First-principles data

At the rev-vdW-DF2 level, the (110) surface plane of rock-salt YSb (6.5-Å-thick slab) shows a density of states within about 0.2 eV of the Fermi level of 0.435 states/eV per atom.

At the DFT (LDA) level, a sheet of SbGaSe2Te (Cm) (2 layers) (remark: doubtful) shows a density of states within about 0.2 eV of the Fermi level of 0.148 states/eV per atom.

According to DFT-PBEsol, the (10-11) surface plane of Ag (#166) (9.8-Å-thick slab) has a density of states within about 0.2 eV of the Fermi level of 0.281 states/eV per atom.

At the DFT-PBEsol level, the (11-20) surface plane of ThCd2 intermetallic (#191) (7.5-Å-thick slab) shows a density of states within about 0.2 eV of the Fermi level of 1.095 states/eV per atom.

At the DFT-PBE level, the (001) surface plane of pyrite-type IrS2 (8.5-Å-thick slab) shows a density of states within about 0.2 eV of the Fermi level of 0.467 states/eV per atom.

According to RPBE, the (11-20) surface plane of C1 N1 Nb1 Ta1 (#160) (9.4-Å-thick slab) has a density of states within about 0.2 eV of the Fermi level of 0.450 states/eV per atom.

At the vdW-DF-cx level, a (100) thin film of barium silicide (BaSi) (thickness ~7 Å, La replacing the outermost Ba atoms) shows a density of states within about 0.2 eV of the Fermi level of 1.134 states/eV per atom.

At the rev-vdW-DF2 level, the (100) surface plane of TaW2Mo2 intermetallic (#12) (19.4-Å-thick slab) shows a density of states within about 0.2 eV of the Fermi level of 0.626 states/eV per atom.

According to DFT (LDA), Br1 Fe1 Mn1 P1 (#25) has a density of states within about 0.2 eV of the Fermi level of 0.716 states/eV per atom, a mean Fermi velocity of 2.646 10⁵ m/s, a spin polarisation near the Fermi level of 32.28 % and a largest spin moment on one atom of 2.529 μB.

According to DFT-PBE, the (010) surface plane of ordered W0.5Mo0.5Si2 (#11) (4.6-Å-thick slab) has a density of states within about 0.2 eV of the Fermi level of 0.658 states/eV per atom.

At the revPBE level, the (110) surface plane of PtInGa intermetallic (#216) (10.9-Å-thick slab) shows a density of states within about 0.2 eV of the Fermi level of 0.439 states/eV per atom.

At the DFT (r2SCAN) level, K2PbSiTe4 (C2/m) shows a density of states within about 0.2 eV of the Fermi level of 0.438 states/eV per atom.

At the DFT-PBE level, the (10-10) surface plane of dhcp Co (#194) (8.6-Å-thick slab) shows a density of states within about 0.2 eV of the Fermi level of 1.024 states/eV per atom, a spin polarisation near the Fermi level of -71.57 % and a largest spin moment on one atom of 1.807 μB.

According to DFT-PBE, the (110) surface plane of tin silicide (SnSi2) (#139) (11.8-Å-thick slab) (remark: doubtful: the k-mesh, or the interpolation on it, may be too coarse) has a density of states within about 0.2 eV of the Fermi level of 0.422 states/eV per atom.

At the DFT-PBEsol level, the (110) surface plane of lithium platinum antimonide (Li2PtSb) (#216) (18.0-Å-thick slab) shows a density of states within about 0.2 eV of the Fermi level of 0.325 states/eV per atom.

At the DFT-PBEsol level, TaWGe2Si2 (Amm2) shows a density of states within about 0.2 eV of the Fermi level of 0.250 states/eV per atom.